formula & symmetry & case & functional & remark & result & experiment \\
\hline
L12 Pt₃Mn & No. 221 & - & PBE & - & magnetic moment 1.05 μB/atom & saturation moment per atom = 1.01 μB (Cu3Au type, 0 K, ordered state) \\
Hg₂BeSeTe₂ & No. 119 & - & rSCAN & doubtful: the gap is so narrow that the bands may be inverted & hole effective mass (harmonic mean over directions) 0.089 mₑ & - \\
Ge2HfSiN4O2 & P1 & - & PBEsol & - & effective mass of electrons 0.44 mₑ & - \\
MnFePdPt & No. 25 & - & RPBE & not the ground state & electronic density of states near the Fermi level (within about 0.2 eV) 0.770 states/eV per atom; Fermi velocity averaged over the Fermi surface 3.567 10⁵ m/s; spin polarization near EF -59.51 %; maximum site-projected spin moment 3.830 μ_B & - \\
TiNiGe₂ & No. 31 & under biaxial strain of -0.75% in the (001) plane & r2SCAN & - & electronic density of states near the Fermi level (within about 0.2 eV) 0.440 states/eV per atom; E_strain 1.530 meV per atom; avg. in-plane stress (+ = tension) -1.873 GPa & - \\
MnNi2Al & Fm-3m & +3% uniaxial strain along [001], other dimensions held & PBEsol & - & magnetic moment 1.03 μB/atom & - \\
Cd₄Rh₂HgSi & No. 160 & - & LDA & - & mass density 9.864 g/cm³; mean nearest-neighbor separation 2.625 Å; a 4.290 Å; c-axis lattice parameter 28.02 Å; mean first-shell distance at the Cd site 3.078 Å & - \\
WHfSi₂O₈ & No. 44 & under biaxial strain of +2% in the (001) plane & r2SCAN & - & avg. in-plane stress (+ = tension) 8.572 GPa & - \\